Q: What does HSE give for CuAuSrGe2 in I-4m2?
A: The elastic constant C33 is 142.5 GPa, the elastic constant C44 is 44.58 GPa, the Poisson's ratio (Hill average) is 0.271, the longitudinal speed of sound in a polycrystal is 4.036 km/s, the transverse speed of sound in a polycrystal is 2.261 km/s and the elastic Debye temperature is 275.4 K.